Simulation summary

crystal, case, functional, remark, result
"unsupported w-GaN(0001) film (P6_3mc, 6 cation layers)", "2×2 cell, with 3 × (NH2⁻ added on the positive face and H⁺ added on the negative face) per 35 Å² cell", r²SCAN+rVV10, not checked against measurements, average bond length d_avg of N coordinated to 4 metal atoms at the surface with positive polarization charge 1.96 angstrom; mean net Bader charge of N coordinated to 4 metal atoms at the positive polar face -1.61 e; d_avg(NH2–cation) for 1-coordinate NH2 at the positive polar surface 1.91 angstrom; average Bader charge of NH2 coordinated to 1 cation on the positively polarized surface -0.58 e; mean distance from NH2 to its 2 neighboring cations at the surface with positive polarization charge 2.07 angstrom; average Bader charge q_B of NH2 bridging 2 cations on the positively polarised face -0.50 e
"freestanding Hf0.5Zr0.5O2 membrane with (100) faces and 6 cation layers, derived from the polar oIII polymorph (Pca2_1)", "polar axis c, Hf and Zr in alternate planes, with 2 × (O replaced by NH) on each face per 26 Å² cell", r²SCAN+rVV10, not checked against measurements, average M–N_4c bond length on the negative polar face 2.17 angstrom; average Bader charge of 4-fold cation-coordinated nitrogen at the negatively polarized surface -1.68 e; average M–(μ_2-NH2) bond length at the P− surface 2.32 angstrom; Bader charge averaged over NH2 species bonded to 2 cations at the surface with negative bound charge -0.67 e; average M–O_2c bond length on the negative polar face 2.02 angstrom; average Bader charge of 2-fold cation-coordinated oxygen at the negatively polarized surface -1.29 e